Simulation summary

| crystal | system | functional | remark | result |
|---|---|---|---|---|
| amorphous In2O3 | In atom (bonded to 6 O at 2.05 to 2.25 Å), defect-free, quenched sample 7 | DFT (r2SCAN) | such values missed their lab check, which had only other elements; a learned potential made the glass | C_Q(¹¹⁵In) 146 MHz; η_Q 0.81 |
| amorphous In-Ga mixed oxide with a molar In-to-Ga ratio of 2:1 | In atom (bonded to 6 O at 2.11 to 2.38 Å), defect-free, quenched sample 7 | HSE06 on r²SCAN geometries | such values missed their lab check, which had only other elements; a learned potential made the glass | C_Q(¹¹⁵In) 290 MHz |
| amorphous 3:2:1 indium-gallium-zinc oxide | In atom (bonded to 7 O at 2.10 to 2.62 Å), defect-free, quenched sample 4 | HSE06 on r²SCAN geometries | such values missed their lab check, which had only other elements; a learned potential made the glass | C_Q(¹¹⁵In) -338 MHz |
| amorphous In-Zn oxide (In:Zn = 5:1) | In atom (bonded to 6 O; 3.87 Å from the defect) at an O vacancy (charge +2; the missing O was bonded to 3 In; nearest metals In at 1.9 Å, In at 2.0 Å, In at 2.2 Å, In at 3.7 Å and In at 3.9 Å) | LAK on r²SCAN geometries | such values missed their lab check, which had only other elements; a learned potential made the glass | C_Q(¹¹⁵In) -256 MHz |
| amorphous In-Zn mixed oxide with a molar In-to-Zn ratio of 2:1 | In atom (bonded to 5 O and 1 H; to 6 O without the defect; 1.85 Å from the defect) at an O vacancy with one H 4.4 Å away (charge -1; as H on metal; the missing O was bonded to 2 In and 2 Zn; the metals nearest to the vacant site are In at 1.8 Å, In at 2.0 Å, Zn at 2.2 Å, Zn at 3.2 Å and In at 3.5 Å) | HSE06 on r²SCAN geometries | such values missed their lab check, which had only other elements; a learned potential made the glass; the structure isn't a minimum in HSE06; it may ionize in a larger cell; metals trap two of the electrons, and in HSE06 such forms are almost never as stable as charge +1 | C_Q(¹¹⁵In) 165 MHz |
| amorphous In-Zn mixed oxide with a molar In-to-Zn ratio of 1:3 | In atom (bonded to 5 O; 3.97 Å from the defect) at interstitial H (charge -1; as H on metal; nearest metals Zn at 1.6 Å, Zn at 1.7 Å, In at 3.0 Å, Zn at 3.0 Å and In at 3.1 Å) | DFT (r2SCAN) | such values missed their lab check, which had only other elements; a learned potential made the glass; the structure isn't a minimum in HSE06; usually not the lowest form at this charge | C_Q(¹¹⁵In) 104 MHz; η_Q 0.72 |
| amorphous 10:1:1 indium-gallium-zinc oxide | In atom (bonded to 6 O; 3.50 Å from the defect) at interstitial H (charge -1; as H on metal; nearest metals In at 1.9 Å, In at 2.1 Å, Ga at 2.3 Å, Ga at 2.6 Å and In at 2.8 Å) | DFT (r2SCAN) | such values missed their lab check, which had only other elements; a learned potential made the glass; usually not the lowest form at this charge | C_Q(¹¹⁵In) 111 MHz; η_Q 0.63 |
| amorphous In-Ga mixed oxide with a molar In-to-Ga ratio of 3:1 | In atom (bonded to 6 O at 2.15 to 2.64 Å), defect-free, quenched sample 5 | DFT (r2SCAN) | such values missed their lab check, which had only other elements; a learned potential made the glass | C_Q(¹¹⁵In) 253 MHz; η_Q 0.05 |
| amorphous In-Ga mixed oxide with a molar In-to-Ga ratio of 1:2 | In atom (bonded to 7 O at 2.14 to 2.43 Å), defect-free, quenched sample 3 | DFT (r2SCAN) | such values missed their lab check, which had only other elements; a learned potential made the glass; the sign means little, as η is near 1 | C_Q(¹¹⁵In) 108 MHz; η_Q 0.96 |
| amorphous 5:1:3 indium-gallium-zinc oxide | In atom (bonded to 6 O at 2.16 to 2.30 Å), defect-free, quenched sample 6 | HSE06 on r²SCAN geometries | such values missed their lab check, which had only other elements; a learned potential made the glass | C_Q(¹¹⁵In) -155 MHz |
| amorphous 3:1:1 indium-gallium-zinc oxide | In atom (bonded to 6 O; to 5 O without the defect; 3.15 Å from the defect) at an O vacancy with one H 3.6 Å away (charge -1; as H on metal; the missing O was bonded to 3 In; the metals nearest to the vacant site are Ga at 1.7 Å, In at 1.7 Å, In at 2.3 Å, In at 3.1 Å and In at 3.1 Å) | DFT (r2SCAN) | such values missed their lab check, which had only other elements; a learned potential made the glass; it may ionize in a larger cell; metals trap two of the electrons, and in HSE06 such forms are almost never as stable as charge +1 | C_Q(¹¹⁵In) 298 MHz; η_Q 0.23 |
| amorphous In-Ga-Zn oxide (In:Ga:Zn = 2:3:1) | In atom (bonded to 4 O; to 5 O without the defect; 2.36 Å from the defect) at an O vacancy (charge 0; the missing O was bonded to 2 In, 1 Ga and 1 Zn; nearest metals Zn at 1.6 Å, Ga at 1.7 Å, In at 2.4 Å, In at 2.6 Å and In at 3.5 Å) | DFT (r2SCAN) | such values missed their lab check, which had only other elements; a learned potential made the glass | C_Q(¹¹⁵In) -299 MHz; η_Q 0.64 |
| amorphous In-Ga mixed oxide with a molar In-to-Ga ratio of 1:1 | In atom (bonded to 5 O; 3.74 Å from the defect) at an O vacancy (charge +2; the missing O was bonded to 1 In and 2 Ga; nearest metals Ga at 1.7 Å, Ga at 1.8 Å, In at 2.1 Å, Ga at 2.9 Å and Ga at 3.2 Å) | LAK on r²SCAN geometries | such values missed their lab check, which had only other elements; a learned potential made the glass; includes a lasting rearrangement of the glass; the sign means little, as η is near 1 | C_Q(¹¹⁵In) -241 MHz |
| amorphous In-Zn mixed oxide with a molar In-to-Zn ratio of 1:2 | In atom (bonded to 5 O at 2.10 to 2.18 Å), defect-free, quenched sample 4 | HSE06 on r²SCAN geometries | such values missed their lab check, which had only other elements; a learned potential made the glass | C_Q(¹¹⁵In) 248 MHz |
| amorphous 2:1:2 indium-gallium-zinc oxide | In atom (with a share of the trapped electrons; neighbours O at 2.06, 2.21 and 2.33 Å; nearest metal Ga at 2.70 Å; 2.45 Å from the defect) at interstitial H (charge -1; as a hydroxyl; nearest metals Zn at 2.3 Å, Zn at 2.4 Å, In at 2.4 Å, Zn at 2.5 Å and Ga at 3.3 Å) | LAK on r²SCAN geometries | such values missed their lab check, which had only other elements; a learned potential made the glass; it may ionize in a larger cell; metals trap two of the electrons, and in HSE06 such forms are almost never as stable as charge +1 | C_Q(¹¹⁵In) -392 MHz; η_Q 0.43 |
| amorphous In-Zn mixed oxide with a molar In-to-Zn ratio of 1:1 | In atom (bonded to 6 O; 2.50 Å from the defect) at interstitial H (charge -1; as a hydroxyl; nearest metals In at 2.5 Å, In at 2.5 Å, In at 2.7 Å, Zn at 2.8 Å and In at 2.9 Å) | LAK on r²SCAN geometries | such values missed their lab check, which had only other elements; a learned potential made the glass; it may ionize in a larger cell; metals trap two of the electrons, and in HSE06 such forms are almost never as stable as charge +1 | C_Q(¹¹⁵In) 135 MHz |